First-principles data

compound & symmetry & system & method & remark & result \\
\hline
amorphous Si3N4 with NH2 and NH surface densities of 4.3 and 4.3 nm⁻², respectively & - & B atom (bonded to 3 F, and to N of the surface) of intact adsorbed BF3, adsorbed at an areal density of 0.86/nm² & PBEsol ΔSCF on r2SCAN+rVV10 geometries & its lab check passed, but had no case like this; one small patch, and a learned potential made the glass; the surface is metastable, as it has a lower form & core-level B 1s binding energy (from the vacuum level of the adsorbate-free surface, calibrated to one measured line) 197.85 eV \\
Si(100)-(2×1) with every dimer capped by one OH and one H, the OH groups aligned on one side of the row & - & C atom (bonded to 3 H and C; one of 2 alike) of intact adsorbed AlMe2(OiPr), adsorbed at an areal density of 0.85/nm² & PBEsol ΔSCF on r2SCAN+rVV10 geometries & not checked against measurements & core-level C 1s binding-energy shift (relative to C bonded to 3 H and C in gaseous AlMe2(OiPr)) -1.34 eV \\
N on O's site in amorphous In-Ga-Zn oxide (In:Ga:Zn = 2:1:3) & - & at an O site originally bonded to In at 2.19 Å, In at 2.22 Å, In at 2.23 Å, In at 2.25 Å & HISS & a learned potential made the glass; not checked against measurements, and a related check on crystals missed; a single hole may be bound too weakly; one site in one model; includes a lasting rearrangement of the glass & effective correlation energy U 0.20 eV \\
sapphire (Al2O3) & - & point defect Ta_Al, charge state +2 & r²SCAN & - & displacement of Ta from the lattice site 0.04 Å \\
CN adsorbed on Ni(111) & - & - & rev-vdW-DF2 & - & net Bader charge on the adsorbate -0.82 e; work function change on adsorption (one adsorbate per 0.85 nm²) 0.12 eV; highest harmonic wavenumber of the adsorbate 1549 cm-1 \\
interstitial O2 molecule in InGaZnO4 (amorphous, low density, 5.53 g/cm³) & - & next to a void, where at charge 0 it settles as triplet-state O2, both O atoms lacking metal bonds, Fermi level at the bottom of the conduction band, O2 gas as the reference state & HSE06 (relaxed in HSE06) & a learned potential made the glass; not checked against measurements, and a related check on crystals missed; without dispersion; one site in one model; the glass itself moved as HSE06 relaxed it & formation energy (charge 0) 0.24 eV; formation energy (charge -1) 0.02 eV; formation energy (charge -2) 0.18 eV \\
amorphous In-Ga-Zn oxide (In:Ga:Zn = 4:2:3) & - & Zn atom (bonded to 4 O; 3.32 Å from the defect) at an O vacancy (charge 0; the missing O was bonded to 3 In and 1 Zn; nearest metals Zn at 1.8 Å, In at 2.1 Å, In at 2.6 Å, In at 2.7 Å and Ga at 3.1 Å) & LAK on r2SCAN geometries & such values missed their lab check; a learned potential made the glass & quadrupole coupling C_Q of ⁶⁷Zn -15.3 MHz \\
reaction Ti(CH3)* + H* → Ti* + CH4* on N/Ti-terminated TiN(100) & - & - & harmonic transition-state theory on r2SCAN+rVV10//rev-vdW-DF2 & the same calculation in rev-vdW-DF2 missed its lab check on barriers; the saddle is only one stage's, and another may be higher; DFT didn't follow the whole path & log10 of the backward rate constant in s⁻¹ (300 °C, per site at unit coverages) 11.7 \\
CH3CH(CH2)CH3 adlayer on the Al-terminated Al3Ta(110) surface & - & A = 1.4 nm² & rev-vdW-DF2 & - & work function (2.9 per nm²) 4.43 eV; mean Bader charge per adsorbate (2.9 per nm²) -0.71 e; work function (3.6 per nm²) 4.43 eV; mean Bader charge per adsorbate (3.6 per nm²) -0.71 e; work function (4.3 per nm²) 4.46 eV; mean Bader charge per adsorbate (4.3 per nm²) -0.70 e \\
cleavage of the Si–O bond by aqueous HF2⁻ in the Si(OH)3-OSiH3 cluster model of SiO2 & - & explicit solvation by 2 further H2O, 1 mol dm⁻³ etchant, by an associative mechanism & DLPNO-CCSD(T)/CBS//B3LYP-D4 plus ωB97M-V/SMD solvation & this method missed its lab check & Gibbs energy of the reactant complex relative to the separated reactants (25 °C) 3.6 kJ/mol; Gibbs energy of the first transition state relative to the separated reactants (Si-F forms, 25 °C) 41.3 kJ/mol; Gibbs energy of the first intermediate relative to the separated reactants (adduct, 25 °C) 27.8 kJ/mol; Gibbs energy of the second transition state relative to the separated reactants (H transfer, 25 °C) 37.1 kJ/mol; Gibbs energy of the second intermediate relative to the separated reactants (adduct, 25 °C) 36.7 kJ/mol; Gibbs energy of the third transition state relative to the separated reactants (Si-O breaks, 25 °C) 44.4 kJ/mol \\
C(ads) on Ru(0001) with an existing CO coverage of 5.9 nm⁻² & - & A = 1.02 nm² & RPBE//rev-vdW-DF2 & the same calculation in rev-vdW-DF2 missed its lab check on clean surfaces & formation energy (against CH4(g) and H2(g)) 1.66 eV; change in adsorption energy from the clean surface (positive if weaker) 0.21 eV \\
polar orthorhombic Pca21 phase of HfO2 in which aluminum replaces 12.5% of the cations, filling consecutive cation planes normal to c one at a time, and 3.12% of the oxygen atoms are removed for charge balance & - & Hf28Al4O62 supercell, zero stress & r2SCAN+rVV10 & not checked against measurements; uncertain, as one strain is very soft & Hill bulk modulus 185 GPa; Hill shear modulus 83 GPa \\
removal of NH2 from gaseous MoCl5(NH2) to leave MoCl5 & - & - & r2SCAN-D4//ωB97X-D3(BJ) & not checked against measurements & bond dissociation energy at 0 K 1.56 eV \\
ScBr2 adsorbed on the Al/Sc termination of Al3Sc(111) & - & - & r2SCAN+rVV10//rev-vdW-DF2 & the same calculation in rev-vdW-DF2 missed its lab check & formation energy (against Sc(s), HBr(g) and H2(g)) -5.39 eV \\
cubic Ir & Fm-3m & Ti-O pair (Ti on Ir's site and O off-centre on a vacant Ir site), cell with 108 lattice sites, actual separation 2.81 Å, nominal site separation 2.72 Å, 1 bridging host atom, O 3-fold coordinated to Ir & RPBE on rescaled r2SCAN geometries & the same calculation in r2SCAN missed its lab check on indium's pairs in Cu and Ag; may include binding to the vacancy beside O; the interaction reaches far, so further shells and periodic images may matter & binding energy (positive if they attract) -0.050 eV \\
W (110), bare & - & reaction SiH(NMe2)3 → SiH(NMe2)2* + NMe2* (SiH(NMe2)3 = tris(dimethylamino)silane), supercell area of 1.13 nm² & optB88-vdW//r2SCAN+rVV10 & not checked against measurements & reaction energy (from the separated reactants to the adsorbed products) -2.86 eV \\